## BaMg9Al3 in P-1, neutral Mg interstitial, 26-atom cell
r²SCAN+SOC results
DOS within ~0.4 eV of E_F: 0.357 states/eV per atom

## YZr₃C₂S₂ in P3m1
DFT (LDA) results
DOS within ~0.4 eV of E_F: 0.307 states/eV per atom

## La₃Rh₂ in R3̄
DFT (r2SCAN) results
DOS within ~0.4 eV of E_F: 0.787 states/eV per atom

## A15 Ti3Ir in Pm-3n, Zn substituting for Ir, 1 in 8
hybrid DFT (HSE06) results
DOS within ~0.4 eV of E_F: 0.887 states/eV per atom

## Ni₇B₃ in P6₃mc, neutral C in an interstitial position (Cᵢ), 40-atom cell
r²SCAN+rVV10 results
DOS within ~0.4 eV of E_F: 0.504 states/eV per atom

## Sr₂Al₃Sn in R3̄m, Si incorporated on the Al sublattice (Si_Al), 1 in 12
DFT (r2SCAN) results
DOS within ~0.4 eV of E_F: 0.378 states/eV per atom

## Sr2Ir3CuGa4 in P-4m2, Ca substituting for Sr, 25% Ca
hybrid DFT (HSE06) results
DOS within ~0.4 eV of E_F: 0.369 states/eV per atom

## Ti3AlC in Pm-3m, Bi substituting for Al, 1 in 8
DFT (PBEsol) results
DOS within ~0.4 eV of E_F: 0.744 states/eV per atom

## Be4B in P4/nmm, neutral B vacancy, 40-atom cell
DFT (PBEsol) results
DOS within ~0.4 eV of E_F: 0.131 states/eV per atom

## CaRuBN in P4/nmm, P incorporated on the N sublattice (P_N), 1 in 8
DFT (r2SCAN) results
DOS within ~0.4 eV of E_F: 0.349 states/eV per atom

## 1T-ZrTe2 in P-3m1
optB88-vdW results
DOS within ~0.4 eV of E_F: 0.326 states/eV per atom

## BaPtBiO₆ in P312, S incorporated on the O sublattice (S_O), 1 in 18
MS1 results
DOS within ~0.4 eV of E_F: 0.592 states/eV per atom

## MgCdTe₂ in C2/m, neutral antisite Cd on the Te sublattice (Cd_Te) (next to 4 Cd and 2 Mg), 48-atom cell
DFT (PBEsol) results
DOS within ~0.4 eV of E_F: 0.120 states/eV per atom

## Ti₄Ta₃NbC₈ in C2/m, P incorporated on the C sublattice (P_C) (site 2 of 4), 6.25% P
r²SCAN+SOC results
DOS within ~0.4 eV of E_F: 0.311 states/eV per atom

## Sc₂IrAl in Fm3̄m, neutral vacant Al site (Va_Al), 32-atom cell
TASK results
DOS within ~0.4 eV of E_F: 0.358 states/eV per atom

## PdNF in P1̄, O incorporated on the F sublattice (O_F), 1 in 12
DFT (r2SCAN) results
DOS within ~0.4 eV of E_F: 0.290 states/eV per atom